Calculated properties

| Crystal | Space group | Method | Result |
|---|---|---|---|
| Sr$_{5}$CaAl$_{2}$O$_{8}$F$_{2}$ | Fmm2 | r²SCAN | net magnetization 0.0 Bohr magnetons per atom |
| Os$_{2}$SbS$_{3}$ | C2/m | r²SCAN | volume per atom 17 A^3/atom |